Simulation summary

| compound | symmetry | case | theory | remark | result |
|---|---|---|---|---|---|
| the gas-phase dissociation RhCp(thf)⁻ (in loosely held pieces) → Rh(thf)⁻ (as loosely held pieces) + Cp | - | thf: tetrahydrofuran | ωB97M-V//ωB97X-D3(BJ) | not checked against measurements; a ground state's spin is unsure | fragmentation energy at 0 K 2.80 eV |
| cubic NiAl | Pm-3m, no. 221 | unsupported (110) film with a thickness of 0.61 nm, made, thickness: 3 atomic layers, adsorbate: F (ordered, top side only), coverage: 8.6 atoms/nm² | RPBE on rescaled r²SCAN geometries | this method missed its lab check on elements' work functions | WF (avg. of top and bottom faces) 4.84 eV |
| wurtzite AlN with Zn on 16.7% of the cation sites and Hf on 16.7% of the cation sites | - | (0001) film at +1% biaxial strain, one quasi-random Al32Zn8Hf8N48 cell, single domain | PBEsol | the same calculation in r2SCAN+rVV10 missed its lab check | d33,f along the film normal 11.55 pm/V |
| tetragonal Pt5GaP | P4/mmm, no. 123 | structure optimized with r2SCAN | HSE06 | the lattice has imaginary phonons at 295 K in one or more functionals | vF (Fermi-surface average) 8.23 ×10⁵ m/s |
| indium zinc oxide (amorphous, 1 In per 3 Zn) | - | O atom (bonded to 4 Zn; 3.73 Å from the defect) at an O vacancy holding one H (charge +1; as H on metal; the missing O was bonded to 2 In and 2 Zn; nearest metals In at 2.1 Å, Zn at 2.2 Å, In at 2.5 Å, Zn at 2.7 Å and Zn at 2.7 Å) | LAK on r²SCAN geometries | such values missed their lab check; a learned potential made the glass; the sign means little, as η is near 1 | electric quadrupole coupling constant C_Q of the O-17 nucleus 2.77 MHz |
| additional zinc atom in the amorphous AlN matrix | - | average of the lowest-energy sites of the cells | HSE06 on r²SCAN geometries | not checked against measurements; a learned potential made the glass | (2+/0) level relative to the valence band maximum 1.94 eV |
| monoclinic HfO2 | - | Cu_{i}, charge 0, spin 1/2, about C1 symmetry, nucleus: Hf with 7 O at 2.08 to 2.30 Å and 1 Cu at 2.57 Å, 2.57 Å from the atom with the most spin | PBEsol on HSE06 geometries | this charge is never the stable one | local spin population from Voronoi analysis 0.134 electrons |
| Σ17 (223)[1-10] symmetric tilt grain boundary in L12 Al3Sc | - | - | r2SCAN | - | minimum Al-Al internuclear distance 2.66 Å; closest Al-Sc approach 2.74 Å; minimum Sc-Sc internuclear distance 3.67 Å |
| Ba-doped polar orthorhombic HfO2 (Pca2₁) with Ba on 3.12% of cation sites and charge-compensating vacancies on 1.56% of O sites | - | (111) epitaxial film, biaxial strain of -1%, alloy modelled by one Hf31BaO63 SQS, spatially uniform switching via a tetragonal structure | r²SCAN+rVV10 | - | mean anion displacement relative to the cations 0.545 Å; path-averaged Z* per anion -1.95 e |
| 2H-AlN | - | H_{N}, at the chemical-potential limit giving the lowest formation energy, Δμ(H) = -0.71 eV, Δμ(N) = -3.26 eV (elemental references) | r²SCAN with HSE06 band edges | not checked against measurements | ΔEf(q = +2) with the Fermi energy at the VBM -2.80 eV; ΔEf(q = +1) with the Fermi energy at the VBM 0.61 eV; ΔEf(q = 0) with the Fermi energy at the VBM 3.68 eV; ΔEf(q = -1) with the Fermi energy at the VBM 8.54 eV; ΔEf(q = -2) with the Fermi energy at the VBM 13.90 eV; formation energy for EF in the middle of the band gap 2.79 eV |
| bare Ru(0001) | - | reaction [CH3S]* + Hf(NMe2)4 → NMe2* + [CH3S]Hf(NMe2)3 (Hf(NMe2)4 = tetrakis(dimethylamido)hafnium) at a full inhibitor layer of methanethiol (bound by MeSH → CH3S* + ½ H2; 6.3 per nm²), 1.57 nm² cell | optB88-vdW//r²SCAN+rVV10 | not checked against measurements | energy of the transition state with respect to the separated reactants 1.82 eV; Ea from the adsorbed state 2.68 eV; reaction energy from the separated reactants to the adsorbed products 1.50 eV; energy of the separated products relative to the separated reactants 2.11 eV |
| bare TiN(100) | - | MoF6 adsorbed on a full inhibitor layer of butylphosphonic acid (bound by BuPO3H2 → PC4H10O3* + ½ H2; 5.6 per nm²), 1.78 nm² cell | transition-state theory on optB88-vdW//r²SCAN+rVV10 | not checked against measurements; the adsorbed precursor is ionized, so this holds only at about one per cell; with estimated vibrations | Ea(molecular desorption, 400 °C) in the Arrhenius rate law 1.01 eV; log10 k_des (k_des in s⁻¹) for desorption of the intact molecule at 250 °C 5.5; log10 k_des (k_des in s⁻¹) for desorption of the intact molecule at 400 °C 7.8; log10 k_des (k_des in s⁻¹) for desorption of the intact molecule at 550 °C 9.1 |